Computed values

r²SCAN on HSE06 geometries run on MgO (Fm-3m), Ga on Mg's site next to a vacancy of Mg, charge +1, spin 1, about C2v symmetry, nucleus: O with 6 Mg at 2.08 to 2.14 Å, 2.95 Å from the atom with the most spin, mean of 4 alike (remark: in a test radical the isotropic part was over 25% off the all-electron value) finished: isotropic ¹⁷O hyperfine coupling a = -1.76 MHz, axial ¹⁷O hyperfine coupling b (A∥ = a + 2b) = -2.87 MHz
rev-vdW-DF2 with HSE06 band edges run on hexagonal La2O3 (P-3m1), Cu_{La} center, atoms exchanged with reservoirs of the pure elements (remark: not checked against measurements) finished: formation energy with Fermi level in mid gap = 7.16 eV, most stable charge with Fermi level in mid gap = -2 e
optB86b-vdW on r²SCAN geometries run on NbSi2 (P6222), vacancy-mediated Ni diffusion, occupying the Si lattice site, associated with a missing Si atom (remark: not checked against measurements; activation energies built on it missed their lab check) finished: migration barrier (along [001]) = 0.71 eV, upper bound on the migration barrier (in all three dimensions) = 0.95 eV, top of the highest hop in which the guest moves (above the lowest guest-vacancy pair) = 0.71 eV
r²SCAN run on amorphous In-Ga-Zn-O (In:Ga:Zn = 2:1:1), O atom (bonded to 1 In and 2 Ga; 2.80 Å from the defect) at an O vacancy holding one H (charge -1; as H on metal; the missing O was bonded to 1 In and 2 Ga; nearest metals Ga at 1.9 Å, Ga at 2.0 Å, In at 2.3 Å, In at 3.0 Å and Zn at 3.5 Å) (remark: such values missed their lab check; a learned potential made the glass; it may ionize in a larger cell; metals trap two of the electrons, and in HSE06 such forms are almost never as stable as charge +1) finished: quadrupole coupling C_Q of ¹⁷O = -3.86 MHz, field-gradient asymmetry η = 0.40